Calculated properties

Ca2GeSe4 (space group Ama2)
functional: SevenNet-0 (machine-learned potential)
enthalpy of formation: -1.2 eV atom⁻¹

Ti₂GaN (space group R3m, No. 160)
functional: PET-OMAD-S (machine-learned potential)
enthalpy of formation: -1.3 eV atom⁻¹

Li₂TlGaTe₄ (space group I4̄, No. 82)
functional: DFT (LDA)
enthalpy of formation: -0.5 eV atom⁻¹

AuAlSiSe4 (space group I-4)
functional: hybrid DFT (HSE06)
enthalpy of formation: -0.6 eV atom⁻¹

Sc₂InGaN₄ (space group R3̄m, No. 166)
functional: PET-OMAD-S (machine-learned potential)
enthalpy of formation: -1.0 eV atom⁻¹

Mg₂HgZnSe₄ (space group P3m1, No. 156)
functional: DFT (PBEsol)
enthalpy of formation: -0.8 eV atom⁻¹

Pb₃HgSe₂Te₂ (space group R3̄m, No. 166)
functional: DFT (r2SCAN)
enthalpy of formation: -0.4 eV atom⁻¹

Ga₄Te₃Se₃ (space group P1, No. 1)
functional: DFT (r2SCAN)
enthalpy of formation: -0.5 eV atom⁻¹